DFT results

crystal, case, theory, CQ(⁶⁹Ga) [MHz], Voronoi spin population of the atom [electrons]
GaN, "beryllium at an interstitial site next to gallium-site lithium, charge +1, spin 1/2, about Cs symmetry, nucleus: Ga with 4 N at 1.93 to 1.95 Å, 1.95 Å from the atom with the most spin, mean of 2 alike", r²SCAN on HSE06 geometries, 12.9, -0.008